Computed values

When the •Ga≡N3 defect near the interface of SiO2 on polar-face Al0.25Ga0.75N (0.6 Å into the Al0.25Ga0.75N from interface 1, the metal face, (0001), of Al0.25Ga0.75N against SiO2, total charge 0, reaction: among the atoms of Ga• + NH3, a step that breaks N-H and forms Ga-H) is calculated with HISS (remark: one path at one site in one model; not checked against measurements), the reaction energy (final less initial state) is 1.37 eV.

We ran HSE06 on r2SCAN geometries on an O atom (neighbours Zn at 2.02 Å (which has 5 O), Zn at 2.05 Å (5 O), In at 2.23 Å (5 O), In at 2.31 Å (6 O); 2.51 Å from the defect) at an O vacancy with one H 2.0 Å away (charge -1; as H on metal; the missing O was bonded to 3 In and 1 Zn; the metals nearest to the vacant site are Zn at 1.5 Å, In at 2.0 Å, In at 2.3 Å, In at 2.8 Å and In at 3.0 Å) in amorphous In-Zn oxide (In:Zn = 1:1) (remark: such values missed their lab check; a learned potential made the glass; it may ionize in a larger cell; metals trap two of the electrons, and in HSE06 such forms are almost never as stable as charge +1) and found that its quadrupole coupling C_Q of ¹⁷O is 3.75 MHz and its field-gradient asymmetry η is 0.48.

We ran r2SCAN meta-GGA on hexagonal wurtzite GaN with 2.08% anion-site P doping (Ga48PN47 supercell, cell shape and volume relaxed to zero stress) (remark: the same calculation in r2SCAN+rVV10 missed its lab check) and found that its optical permittivity perpendicular to c is 5.50 and its optical permittivity along c is 5.67.

We ran optB88-vdW on rev-vdW-DF2 geometries on an ordered monolayer of the sulfonic acid C18H38O3S (R-SO3H → RSO3* + H*, R = octadecyl, H* on a surface anion) on bare MgO(100) surface (remark: not checked against measurements; a small difference, which magnifies errors) and found that its reaction energy per added molecule (on going from 3.25 to 3.79 per nm², negative if favourable) is -2.3 eV and its reaction energy per added molecule (on going from 3.79 to 4.55 per nm², negative if favourable) is -5.9 eV.